{"compound": "AlN(10-10), with one NH2 on each top Al and one H on each top N", "system": "reaction N-AlMe2* + N2H4 → N-AlMe(NHNH2)* + CH4 (co-reactant's ligand exchange; following N-H* + AlMe3 → N-AlMe2* + CH4; the grafted Al is bonded to one N and one NH2 of the surface), 0.93 nm² cell", "method": "ωB97M-V//r2SCAN+rVV10", "remark": "r2SCAN+rVV10 missed its lab check on barriers; a higher saddle may lie on the way; the saddle covers only part of the step", "surface reaction barrier from the adsorbed reactant, E_act [eV]": 2.30, "energy of the transition state above the separated reactants [eV]": 1.78, "reverse reaction barrier relative to the adsorbed product state [eV]": 2.44, "energetic span δE, max(Ej − Ei) with state j after state i, desorption included [eV]": 2.30}
{"compound": "pristine anatase TiO2(101)", "system": "etch step COF2(g) → COF (on 1 O and 1 Ti) + F (on 1 Ti) (COF2 breaking its C-F bond), 1.16 nm² cell", "method": "r2SCAN+rVV10", "remark": "not checked against measurements; the path starts from an adduct; the saddle covers only a later part of the step", "E(TS) − E(adsorbed reactants) [eV]": 0.29, "ΔETS vs. isolated reactants [eV]": -0.40, "ΔE‡_overall (maximum of Ej − Ei with state j after state i) [eV]": 0.29}
{"compound": "Si(100)-(2×1), with one H on each dimer atom", "system": "reaction Si-H* + Ru(C6H6)(chd) → Si-Ru(C6H6)(chd·H)* (Ru(C6H6)(chd) = (benzene)(1,3-cyclohexadiene)ruthenium), 1.18 nm² cell", "method": "r2SCAN+rVV10", "remark": "this method missed its lab check on barriers; a lower path may exist", "ETS − EIS, with the adsorbed state as initial state (IS) [eV]": 1.40, "saddle-point energy relative to the isolated reactants [eV]": 0.82}
{"compound": "Cl/Si(001)-(2×1)", "system": "reaction Si2H6(g) + Cl* → SiH3* + SiH3Cl(g) (exchange with a surface group; the two bonds swap partners) at a surface Ge atom next to Ge, 2.36 nm² cell", "method": "RPBE//r2SCAN+rVV10", "remark": "not checked against measurements", "surface reaction barrier from the adsorbed reactant, E_act [eV]": 2.90, "energy of the transition state above the separated reactants [eV]": 3.04, "reverse reaction barrier relative to the adsorbed product state [eV]": 2.34}
{"compound": "OH-terminated amorphous SiO2 (4.1 OH/nm²)", "system": "reaction O-H* + (O)2Sn(NMe2)2* → (O)3Sn(NMe2)* + HNMe2 (later ligand exchange; following O-H* + Sn(NMe2)4 → O-Sn(NMe2)3* + HNMe2 and then O-H* + O-Sn(NMe2)3* → (O)2Sn(NMe2)2* + HNMe2; the grafted Sn is bonded to two O of the surface), 1.45 nm² cell", "method": "rev-vdW-DF2//r2SCAN+rVV10", "remark": "r2SCAN+rVV10 missed its lab check on barriers; may be largely strain; one patch of a glass that a learned potential made", "forward activation energy [eV]": 0.28, "reverse reaction barrier relative to the adsorbed product state [eV]": 0.99, "energetic span δE, max(Ej − Ei) with state j after state i, desorption included [eV]": 1.32}
{"compound": "non-crystalline SiCN hydrogenated to 39 at.% H (cell formula Si36N22C28H54)", "system": "reaction Si-N + H2 → Si-H + H-N of one molecule with one Si-N bond, at the bond with the lowest transition state found", "method": "rev-vdW-DF2 on r2SCAN+rVV10 geometries", "remark": "barely checked against measurements; the glass is a bond-switching model; probably about 0.2 eV too low, to judge by coupled cluster on molecules; the attacked bond doesn't fully break", "transition-state energy above the molecule's lowest state beside the bond [eV]": 1.66}
{"compound": "bare Ge(100) showing the p(2×2) buckled-dimer structure", "system": "reaction HfCl3* → HfCl2* + Cl* (further dissociation; following HfCl4 → HfCl3* + Cl*; the grafted Hf is bonded to two Ge of the surface), 1.28 nm² cell", "method": "HSE06-D3(BJ)//r2SCAN+rVV10", "remark": "not checked against measurements", "forward activation energy [eV]": 1.74}
{"compound": "clean Si(001)-(2×1) with one subsurface Sb atom just below the reaction site", "system": "reaction Si2H6(g) → Si2H5* + H* (dissociative adsorption) at the two atoms of one dimer (bare Si and bare Si), 2.36 nm² cell", "method": "rev-vdW-DF2//r2SCAN+rVV10", "remark": "r2SCAN+rVV10 missed its lab check on barriers; its electronic state is in doubt", "surface reaction barrier from the adsorbed reactant, E_act [eV]": 0.40, "energy of the transition state above the separated reactants [eV]": -0.18, "reverse activation barrier Ea(rev) [eV]": 1.90, "overall barrier height, largest energy difference between any state and a later, higher one [eV]": 0.40}
{"compound": "clean amorphous HfO2", "system": "reaction HfCl4 → HfCl3* + Cl*, 1.19 nm² cell", "method": "HSE06-D3(BJ)//r2SCAN+rVV10", "remark": "r2SCAN+rVV10 missed its lab check on barriers; an unconfirmed saddle; one patch of a glass that a learned potential made; other bonds change too; the adsorbed molecule has a nearly broken bond", "ETS − EIS, with the adsorbed state as initial state (IS) [eV]": 0.04}
{"compound": "clean Mo(110) surface", "system": "reaction MoF6 → MoF4* + F* + F* (in which further bonds part too), 1.12 nm² cell", "method": "rev-vdW-DF2//r2SCAN+rVV10", "remark": "r2SCAN+rVV10 missed its lab check on barriers", "ETS − EIS, with the adsorbed state as initial state (IS) [eV]": 0.04, "saddle-point energy relative to the isolated reactants [eV]": -2.55}
{"compound": "4H-SiC(000-1) with single-bilayer steps and hydrogen passivation everywhere but the reaction site", "system": "reaction SiH3* + H* → SiH2* + H2(g) (elimination from an adsorbed fragment; the group's H leaves with the other site's H, and its Si atom bonds to that site) at an atom of a step's edge and a top atom bonded to it (Si-SiH3 and C-H), 2.62 nm² cell", "method": "RPBE//r2SCAN+rVV10", "remark": "not checked against measurements", "forward activation energy [eV]": 3.62, "reverse reaction barrier relative to the adsorbed product state [eV]": 1.79}
{"compound": "clean W(110) surface", "system": "reaction C4H10O3P* + H2 → BuPO3H2 + H* at a full inhibitor layer of butylphosphonic acid (bound by BuPO3H2 → PC4H10O3* + ½ H2; 5.4 per nm²), 1.48 nm² cell", "method": "r2SCAN+rVV10", "remark": "this method missed its lab check on layers' densities and losses", "ETS − EIS, with the adsorbed state as initial state (IS) [eV]": 1.49, "saddle-point energy relative to the isolated reactants [eV]": 1.39, "energy change of reaction from isolated reactants to adsorbed products [eV]": 0.96, "ΔE_rxn (separated reactants → separated products) [eV]": 2.84, "annealed-surface reaction energy, separated reactants to separated products [eV]": 2.61, "energy cost of desorbing the volatile by-product [eV]": 1.88}
{"compound": "GaN(10-10), with one OH on each top Ga and one H on each top N", "system": "etch step *Ga + *OH + HBr(g) → *Ga-Br + H2O(g) (HBr turning OH into H2O), 0.99 nm² cell", "method": "HSE06-D3(BJ)//r2SCAN+rVV10", "remark": "not checked against measurements; a higher saddle may lie on the way; the saddle covers only a later part of the step", "activation barrier with respect to the path's initial configuration [eV]": 0.32, "ΔETS vs. isolated reactants [eV]": -0.82, "maximum energy increase from any state to any later state along the reaction path, counting desorption [eV]": 0.66}
{"compound": "clean Cu(111) surface", "system": "reaction BuSH → SBu* + H* (by S-H scission; BuSH = butanethiol), 0.88 nm² cell", "method": "r2SCAN+rVV10", "remark": "this method missed its lab check on barriers", "ETS − EIS, with the adsorbed state as initial state (IS) [eV]": 0.41, "saddle-point energy relative to the isolated reactants [eV]": -0.73}
{"compound": "NH2/NH-terminated β-Si3N4(0001) (6.0 NH2 nm⁻², 6.0 NH nm⁻²)", "system": "reaction N-AlCl2* + NH3 → N-AlCl(NH2)* + HCl (co-reactant's ligand exchange; following N-H* + AlCl3 → N-AlCl2* + HCl; the grafted Al is bonded to one N and two NH2 of the surface), 1.50 nm² cell", "method": "r2SCAN+rVV10", "remark": "this method missed its lab check on barriers", "reaction barrier starting from an intermediate, E_act [eV]": 0.81, "energy of the transition state above the separated reactants [eV]": 0.33, "reverse barrier from an intermediate [eV]": 0.86, "energetic span δE, max(Ej − Ei) with state j after state i, desorption included [eV]": 1.80}
{"compound": "clean MgO(100) surface", "system": "etch step CH2F2(g) → CH2F (on 1 Mg and 1 O) + F (on 1 Mg) (CH2F2 breaking its C-F bond), 1.41 nm² cell", "method": "rev-vdW-DF2//r2SCAN+rVV10", "remark": "not checked against measurements", "E(TS) − E(adsorbed reactants) [eV]": 2.13, "ΔETS vs. isolated reactants [eV]": 1.82, "backward barrier [eV]": 2.31, "ΔE‡_overall (maximum of Ej − Ei with state j after state i) [eV]": 2.13}